Computed values

Crystal; Symmetry; System; Functional; Remark; Result
strontium calcium sulfide (SrCaS2); #141; -; LMBJ; -; harmonic average of the effective mass of holes over crystal directions 0.667 m_e
TlHF2; #140; -; PBEsol; -; "harmonic average of the effective mass of holes over crystal directions 1.085 m_e; Voigt–Reuss–Hill shear modulus 8.11 GPa; Young's modulus (Voigt–Reuss–Hill average) 22.42 GPa; stiffness matrix element C11 43.85 GPa; stiffness matrix element C12 26.95 GPa"
Ga3In2P4As; #8; -; r2SCAN; -; harmonic average of the effective mass of holes over crystal directions 0.200 m_e
cesium sodium tantalum selenide (CsNa2TaSe4); #121; -; PBEsol; -; "harmonic average of the effective mass of holes over crystal directions 1.265 m_e; Voigt–Reuss–Hill shear modulus 6.53 GPa; Young's modulus (Voigt–Reuss–Hill average) 17.58 GPa; stiffness matrix element C11 38.54 GPa; stiffness matrix element C12 17.23 GPa; stiffness matrix element C13 10.87 GPa"
HfSSe; -; sheet; r2SCAN; -; harmonic average of the effective mass of holes over crystal directions 0.229 m_e
HfPtS3Se; Pm; sheet, 1 layer; rVV10; -; harmonic average of the effective mass of holes over crystal directions 0.792 m_e
BeCd4Te5; Imm2; -; mBEEF; -; harmonic average of the effective mass of holes over crystal directions 0.268 m_e
AgCuCeK2S4; #8; -; PBEsol; doubtful; harmonic average of the effective mass of holes over crystal directions 1.096 m_e
Pb4NaKRb2Sb4; #8; -; r2SCAN; -; "harmonic average of the effective mass of holes over crystal directions 0.317 m_e; Voigt–Reuss–Hill shear modulus 11.28 GPa; Young's modulus (Voigt–Reuss–Hill average) 28.51 GPa; highest Gamma-point phonon wavenumber of the calculated cell 151.1 cm⁻¹; mixing enthalpy with respect to P3m1 RbKPb2Sb2 and P3m1 RbNaPb2Sb2 4.098 meV/atom; Voigt-Reuss-Hill Poisson ratio ν_VRH 0.263"
Zn3HgS2Se2; #25; -; r2SCAN; -; harmonic average of the effective mass of holes over crystal directions 0.300 m_e
In4Pd8Ti6ZrHfSb4; #5; -; r2SCAN; -; "harmonic average of the effective mass of holes over crystal directions 0.838 m_e; mixing enthalpy with respect to C2 ZrTi3Pd4In2Sb2 and C2 HfTi3Pd4In2Sb2 -0.002 meV/atom"
Nb3Sr4SbO14; #8; -; SOGGA11; doubtful; harmonic average of the effective mass of holes over crystal directions 2.048 m_e
CaBa2GeTe4; #10; -; r2SCAN; -; harmonic average of the effective mass of holes over crystal directions 0.499 m_e
indium aluminum nitride (In4AlN5); #8; -; r2SCAN+D3(BJ); -; harmonic average of the effective mass of holes over crystal directions 0.176 m_e
intermetallic Rb4Zn2PbSn; #38; -; vdW-DF3-opt1; -; harmonic average of the effective mass of holes over crystal directions 0.992 m_e
CrSeBr; #59; -; r2SCAN+rVV10; -; "harmonic average of the effective mass of holes over crystal directions 0.170 m_e; Voigt–Reuss–Hill shear modulus 24.25 GPa; Young's modulus (Voigt–Reuss–Hill average) 57.86 GPa; highest spin magnetic moment among all atomic sites 3.026 μ_B; μ_orb of the most magnetic element 0.002 μ_B; Voigt-Reuss-Hill Poisson ratio ν_VRH 0.193"